Simulation summary

formula; space group; functional; remark; B/G ratio; longitudinal wave speed cL [km s⁻¹]; speed of sound (transverse waves) [km s⁻¹]; vm [km s⁻¹]; θ_Debye [K]; κL,min [W/m·K]
Cs4FeSbCl12; P4/mmm; r2SCAN+U+rVV10; -; 1.78; 2.70; 1.53; 1.70; 164; 0.33
Mg₃Ag₄Al; R3̄m; r2SCAN; metallic, and in good metals electrons carry most of the heat; 2.26; 4.49; 2.37; 2.65; 304; 0.76
ScRuB₄; Cmmm; r2SCAN; metallic, and in good metals electrons carry most of the heat; 1.32; 9.39; 5.77; 6.36; 897; 2.6
trigonal Bi₂Ge₂Te₅; -; r2SCAN+rVV10; -; 1.49; 2.90; 1.72; 1.91; 180; 0.35
Mn2Ga3; P4/m; r2SCAN; metallic, and in good metals electrons carry most of the heat; 1.56; 4.77; 2.80; 3.11; 380; 0.97
Au2ScO4; C2/c; r2SCAN; -; 3.34; 4.78; 2.21; 2.49; 325; 0.98
BaSi6ON8; Imm2; r2SCAN; -; 1.64; 9.30; 5.39; 5.98; 780; 2.1
Ge2ON2; Imm2; r2SCAN; -; 1.43; 5.99; 3.60; 3.98; 494; 1.3
Zr₂Pd₃In; P3̄m1; r2SCAN; metallic, and in good metals electrons carry most of the heat; 3.91; 4.48; 1.96; 2.21; 250; 0.67
ScNi₂B₂; I4/mmm; r2SCAN; metallic, and in good metals electrons carry most of the heat; 1.80; 7.89; 4.46; 4.96; 683; 2.0
Zn₃GeTe₂F₆; C2; r2SCAN; -; 2.02; 3.74; 2.04; 2.28; 264; 0.66
MgAu6In; Amm2; r2SCAN; metallic, and in good metals electrons carry most of the heat; 5.98; 3.20; 1.18; 1.34; 153; 0.45